First-principles data

- Si, Mn in an interstitial position (Mn_{i}), total magnetic moment 5 μB for q = +2 and 4 μB for q = +1: HSE (2+/1+) defect level above the top of the valence band 0.39 eV, (2+/1+) defect level below the bottom of the conduction band 0.75 eV; vs experimental value: Si (Fd-3m): defect level above the valence band 0.25 eV (for Mn, double donor, +/++, interstitial), defect level above the valence band 0.26 eV (for Mn, donor, ++/+, interstitial)
- Ru(CO) on the (10-11) surface of ruthenium: rev-vdW-DF2 (remark: this method missed its lab check) ΔE_form (ref. Ru(s), CH4(g), H2O(g), H2(g)) 1.46 eV
- N occupying the oxygen site in a-Ga2O3, 3-fold O site, pre-defect bonds to Ga of 1.82/1.91/1.95 Å: HSE06 (relaxed in HSE06) (remark: a learned potential made the glass; not checked against measurements, and a related check on crystals missed; the RPA puts such levels lower in energy; one site in one model) (1+/1-) defect level below the bottom of the conduction band 1.42 eV
- bare Mo(110), reaction HfCl4 → HfCl4* (between the inhibitors) at a full inhibitor layer of trimethoxy(propyl)silane (bound by Si(nPr)(OMe)3 → SiC5H13O2* + CH2O* + ½ H2; 2.0 per nm²), 1.54 nm² cell, gas at 10 Pa: transition-state theory on r²SCAN+rVV10 (remark: not checked against measurements; from a constrained structure, not a true saddle; the inhibitors move aside, over an unknown barrier; the top may be a constrained point on the way into the layer; with estimated vibrations) Arrhenius activation energy of the reaction from the adsorbed state at 250 °C 0.48 eV, log10 A (s⁻¹), reaction from the adsorbed state, 250 °C 12.1, log10 of the surface reaction rate constant relative to the adsorbed state, k in s⁻¹, T = 250 °C 7.4, log10 of the back-reaction rate constant in s⁻¹ at 250 °C -6.1, log10 of the reactive sticking probability at 250 °C -5.4
- unimolecular decomposition of the isolated RuH(PF3)2 cation to RuH(PF3) + PF3⁺: ωB97M-V//ωB97X-D3(BJ) (remark: not checked against measurements) ΔE_diss(0 K) 5.78 eV
- rutile TiO2, O vacancy (V_{O}), charge +1, spin 1/2, about Cs symmetry, nucleus: Ti with 5 O at 1.75 to 1.98 Å, 2.84 Å from the atom with the most spin: HSE (remark: hardly checked against measurements for such a metal; the defect's images may have set the spin's place; much of the isotropic part may be the PAW potential's error; its structure isn't quite that of the measured centre; the orbital term is left out, and may be large) A_iso(⁴⁷Ti) -2.35 MHz
- solid Zr(C9H18NO)3(NMe2) (C9H18NO has SMILES CC(C)(C)N=C([O-])C(C)(C)C), molecular crystal, space group P21/c, 4 formula units per primitive cell, an ordered model of a disordered crystal: rev-vdW-DF2 Zr-O bond length (avg.) 2.120 Å, Zr-N bond length (avg.) 2.235 Å, min. intermol. H-H dist. 2.15 Å, closest approach of carbon and hydrogen atoms in different molecules 2.82 Å, min. intermol. C-C dist. 3.49 Å
- (2×1)-reconstructed Ge(100) surface with one Ge–OH and one Ge–H per dimer, all Ge–OH on the same side of the row, surface O atom (bonded to Ge, and to B of the adsorbate; level with the adsorbate-free surface's top heavy atom) beside the adsorbed product of the step O-H* + BCl3 → O-BCl2* + HCl, adsorbed at a surface density of 0.78 × 10¹⁴ per cm²: r²SCAN+rVV10 (remark: the product may have lower forms) d(O–Ge) 1.84 Å, interatomic distance of the O-B bond (substrate to adsorbate) 1.32 Å